Relaxed structures from a DFT study of the reaction SiH4* → SiH3* + H* on Si-terminated NbSi2(10-12) precovered with 9.1 Cl per nm²

They can include metastable forms and reference structures, such as a clean host or a free molecule. Learned potentials proposed many of the starting structures, and made any amorphous part.

A slab (Cl14Nb27Si60), relaxed in rev-vdW-DF2 with the first 45 atoms held:
101
Lattice="14.3393 0 0 -4.658 10.7008 0 0 0 22.5" pbc="T T F"
Si 10.837 1.617 6
Si 6.56 2.243 6.037
Si -0.275 5.184 6
Si 9.787 5.81 6.037
Si 2.952 8.751 6
Si -1.325 9.377 6.037
Si 13.782 0.504 6.487
Si 2.67 4.071 6.487
Si 5.897 7.638 6.487
Nb 8.364 0.541 6.881
Si 4.105 1.081 6.863
Nb 11.592 4.108 6.881
Si 7.332 4.648 6.863
Nb 0.479 7.674 6.881
Si 10.559 8.215 6.863
Nb 0.284 2.986 7.313
Nb 3.511 6.553 7.313
Nb 6.738 10.12 7.313
Nb 1.702 0.082 7.744
Nb 4.929 3.648 7.744
Nb 8.156 7.215 7.744
Si 9.119 3.031 7.763
Si -1.993 6.598 7.763
Si 1.234 10.165 7.763
Si 12.238 1.901 8.138
Si 1.126 5.468 8.138
Si 4.353 9.035 8.138
Si 6.803 2.023 8.588
Si 2.526 2.649 8.626
Si 10.03 5.59 8.588
Si 5.753 6.216 8.626
Si -1.082 9.157 8.588
Si 8.981 9.783 8.626
Si 9.748 0.911 9.076
Si -1.364 4.478 9.076
Si 1.863 8.045 9.076
Nb 4.331 0.947 9.47
Si 0.071 1.487 9.451
Nb 7.558 4.514 9.47
Si 3.298 5.054 9.451
Nb 10.785 8.081 9.47
Si 6.525 8.621 9.451
Nb 10.589 3.393 9.901
Nb -0.523 6.96 9.901
Nb 2.704 10.526 9.901
Nb 12.008 0.514 10.331
Si 5.103 3.445 10.32
Nb 0.897 4.021 10.283
Si 8.316 7.023 10.341
Nb 4.132 7.616 10.305
Si -2.783 10.587 10.367
Si 8.172 2.319 10.671
Si 11.432 5.863 10.681
Si 0.326 9.412 10.696
Si 12.866 3.146 11.184
Si 1.728 6.663 11.233
Si 9.12 9.574 11.248
Si 4.971 10.174 11.18
Si 2.77 2.416 11.262
Si 5.973 6.007 11.28
Si 5.675 1.373 11.746
Si 8.912 4.928 11.748
Si -2.18 8.459 11.697
Nb 0.324 1.431 11.996
Si 10.297 1.796 11.979
Nb 3.539 4.956 11.989
Nb 6.733 8.483 11.993
Si 2.555 8.94 12.095
Si -0.766 5.487 12.151
Nb 6.603 3.757 12.428
Nb 9.858 7.328 12.408
Nb 3.353 0.144 12.585
Nb 7.982 0.83 12.79
Nb 11.144 4.333 12.799
Si 1.227 4.485 12.837
Nb 0.042 8.022 12.847
Si 4.378 7.546 12.913
Si 12.388 1.628 13.059
Si -3.715 9.884 13.09
Si 4.295 2.925 13.28
Si 7.517 6.328 13.28
Si 1.098 10.287 13.375
Si 8.961 3.146 13.477
Si -2.218 6.551 13.729
Si 4.809 9.715 13.995
Cl 0.641 2.892 14.164
Cl 7.028 9.88 14.16
Si 3.078 5.988 14.257
Cl 9.867 8.688 14.734
Cl -1.213 9.306 14.725
Cl 3.393 1.672 14.774
Cl 5.925 3.585 14.875
Cl 1.286 7.063 14.934
Cl 6.689 0.415 15.103
Si 11.5 3.131 15.07
Cl 7.51 6.298 15.385
Cl -2.035 6.509 15.83
Cl 4.553 9.056 15.987
Cl 10.133 1.859 16.055
Cl 3.699 5.546 16.172
Cl 12.89 3.265 16.612
